Compound & Symmetry & Case & Functional & Remark & Ionization potential [eV] \\
\hline
I$_{5}$Na$_{4}$Tl & #71 & (010) face, film 9.9 angstroms in thickness & HISS+SOC & - & 6.2 \\
HNSr & #107 & (110) face, film 10.6 angstroms in thickness & HISS & - & 3.2 \\
SnGe & P63/mmc & (10-11) surface, 10.9 Å film, hydrogen-capped & r²SCAN+SOC & - & 4.5 \\
Rb2PdSSe & Imm2 & (100) surface, 7.4 Å film & r²SCAN+rVV10 & - & 2.9 \\
CsIO3 & Pmn21 & (110) surface, 15.0 Å film & DFT-HSE06 & - & 6.6 \\
O$_{4}$WZn & #14 & (001) face, film 5.1 angstroms in thickness & HISS & - & 9.0 \\
vacancy-ordered double perovskite Cl$_{6}$HfRb$_{2}$ & - & (111) face, film 11.7 angstroms in thickness & r²SCAN+rVV10 & - & 7.2 \\
Bi$_{2}$Te$_{3}$ & - & neutral bismuth monovacancy (V$_\text{Bi}$) (5-fold site) in a sheet, 30 atoms per supercell & HSE12 & - & 5.1 \\
GaNiO$_{3}$ & - & slab model of the (001) surface, ~9 Å slab cut parallel to {0001} of the hexagonal parent structure, with In occupying the outermost Ga sites & SCAN+rVV10 & - & 4.5 \\
LuO$_{4}$Ta & #12 & (110) face, film 11.3 angstroms in thickness & DFT-PBEsol & - & 6.6 \\
Sn2SSe2Te & Imm2 & (110) surface, 5.4 Å film & DFT-HSE06 & - & 4.9 \\
ScBiSb2Se6 & Cm & sheet, 1 layer & r²SCAN+D3(BJ) & doubtful & 5.5 \\
CuScSe$_{2}$ & #156 & (11$\bar{2}$0) face, film 11.7 angstroms in thickness & DFT-r2SCAN & - & 5.0 \\
Al$_{2}$AsP & #29 & (100) face, film 6.8 angstroms in thickness & DFT (LDA) & - & 5.8 \\
GeSi$_{3}$ & #122 & (110) face, hydrogen-terminated film, 11.6 Å thick & DFT-HSE06 & - & 4.9 \\
La$_{2}$O$_{5}$Sn & #55 & (100) face, film 9.8 angstroms in thickness & r²SCAN+rVV10 & - & 6.0 \\
Cu$_{2}$HfRb$_{2}$Te$_{4}$ & #12 & (110) face, film 11.9 angstroms in thickness & DFT-HSE06 & - & 4.6 \\
CuRb$_{2}$Se$_{4}$Ta & #70 & (010) face, film 10.4 angstroms in thickness & optB88-vdW & - & 4.5 \\
GaO$_{4}$Ta & #12 & (110) face, film 3.6 angstroms in thickness & SCAN & - & 7.6 \\
Mg$_{2}$S$_{4}$TeZn$_{3}$ & #160 & (11$\bar{2}$0) face, film 7.9 angstroms in thickness & N12 & - & 5.4 \\
CaK$_{2}$S$_{4}$Sn$_{2}$ & #12 & (010) face, film 4.0 angstroms in thickness & DFT-HSE06 & - & 5.0 \\
Pt$_{4}$S$_{3}$Se$_{5}$ & - & bismuth incorporated on the platinum sublattice (Bi$_\text{Pt}$) (site 4 of 4) in a sheet, 12.5% Bi-doped & DFT-r2SCAN & doubtful & 5.0 \\
Br$_{4}$NbOTl & #5 & two-dimensional crystal, 1-layer-thick film & SCAN+rVV10 & - & 7.0 \\
AcBrO & #129 & (100) face, film 8.5 angstroms in thickness & DFT-r2SCAN & - & 5.7 \\